When Y4AsN3 (Pm-3m) is calculated with HSE12, the calculated band gap E<sub>g</sub> is 0.47 eV.

We ran rSCAN on Na<sub>2</sub>TeBr<sub>6</sub> (Fm-3m) and found that its atomic volume is 33.3 Å³/atom.

When D022 TaNi3 (I4/mmm) (-3.6% biaxial strain in the (001) plane, other dimensions held) is calculated with PET-OMat-S (machine-learned potential), the E<sub>strain</sub> is 54.38 meV atom⁻¹ and the mean biaxial stress (tension positive) is -21.67 GPa.

We ran GGA-PBEsol on V2Cu3 (I4/mmm) and found that its single-crystal elastic constant C33 is 224.8 GPa, its single-crystal elastic constant C44 is 116.1 GPa, its Hill-averaged Poisson ratio is 0.370, its longitudinal wave velocity of the polycrystalline aggregate is 5.550 km s⁻¹, its polycrystalline shear wave velocity is 2.523 km s⁻¹ and its θ<sub>D</sub> from the mean sound velocity is 370.6 K.